[PET-MAD, on a structure that it relaxed and DFT didn't] MnP-type PtSi(010) surface: CO adsorption energy from relaxation with a machine-learned potential = -1.02 eV